DFT results

Crystal  Space group  Theory  Result
MnScInTe3  P21/m  r2SCAN+rVV10  magnetic moment 0.0 μB/atom
CaPt3Cu2  P6/mmm, no. 191  r²SCAN  volume 17 Å³/atom